r2SCAN meta-GGA run on BaPbAl4O2(BO3)4 (space group P21/m) finished: density ρ = 3.96 g/cm^3, E_coh = 6.31 eV/atom
r2SCAN+rVV10 run on NaLi2Sr8Cu2Si4Cl5 (space group R-3m, #166) finished: density ρ = 3.41 g/cm^3, energy relative to competing phases = 13 meV/atom, E_coh = 3.72 eV/atom
r2SCAN meta-GGA run on Ir7Ga8 (space group Pm-3m) finished: density ρ = 14.60 g/cm^3, E_coh = 5.26 eV/atom, density of states at the Fermi energy = 0.337 per eV per atom
r2SCAN+U run on Tl3Cu2AlMo4O16 (space group I-42d, #122) finished: density ρ = 5.67 g/cm^3, energy relative to competing phases = 30 meV/atom
r2SCAN meta-GGA run on tantalum digermanide (TaGe2) (space group I4/mmm, #139) finished: density ρ = 11.22 g/cm^3, E_coh = 5.38 eV/atom, density of states at the Fermi energy = 0.252 per eV per atom; vs experiment: TaGe2 (CrSi2 type, P6222): density 11.392 g/cm³ (X-ray density)
r2SCAN+U run on LuWO4 (space group P2/c, #13) finished: density ρ = 9.93 g/cm^3, energy relative to competing phases = 9 meV/atom
r2SCAN+rVV10 run on ordered Mg0.5Cd0.5Se (space group I-42d, #122) finished: density ρ = 4.50 g/cm^3, energy relative to competing phases = 13 meV/atom, E_coh = 3.22 eV/atom
r2SCAN meta-GGA run on Ta2Si3As (space group Pmma, #51) finished: density ρ = 9.19 g/cm^3, energy relative to competing phases = 43 meV/atom, E_coh = 5.92 eV/atom, density of states at the Fermi energy = 0.21 per eV per atom
r2SCAN meta-GGA run on monoclinic CaSi2O5 finished: density ρ = 3.64 g/cm^3, energy relative to competing phases = 61 meV/atom, E_coh = 6.32 eV/atom
r2SCAN+rVV10 run on LaAcGaN3 (space group C2/c, #15) finished: density ρ = 8.21 g/cm^3, energy relative to competing phases = -2 meV/atom, E_coh = 5.53 eV/atom
r2SCAN meta-GGA run on C40 NbSi2 (space group P6222) finished: density ρ = 5.67 g/cm^3, E_coh = 5.79 eV/atom, density of states at the Fermi energy = 0.338 per eV per atom; vs experiment: density 5.5 g/cm³ (hexagonal)
r2SCAN meta-GGA run on Hf2BTe MAX phase finished: density ρ = 11.00 g/cm^3, energy relative to competing phases = -27 meV/atom, E_coh = 6.16 eV/atom, density of states at the Fermi energy = 0.47 per eV per atom
r2SCAN meta-GGA run on HgZn17PdTe18 (space group Pmn21, #31) finished: density ρ = 5.87 g/cm^3, energy relative to competing phases = 36 meV/atom
GGA-PBEsol run on Nd5AgCdBi (space group Fmmm, #69) finished: density ρ = 8.18 g/cm^3, energy relative to competing phases = 44 meV/atom, density of states at the Fermi energy = 1.05 per eV per atom
r2SCAN meta-GGA run on trihafnium tetranitride (Hf3N4) (space group Imma, #74) finished: density ρ = 10.61 g/cm^3, energy relative to competing phases = 16 meV/atom, E_coh = 7.32 eV/atom; vs experiment: Hf3N4 (cubic (c-Hf3N4), I-43d): density 13.06 g/cm³
r2SCAN+rVV10 run on LaGdBi30O16Se32 (space group Pm) finished: density ρ = 8.12 g/cm^3, energy relative to competing phases = 54 meV/atom, E_coh = 3.58 eV/atom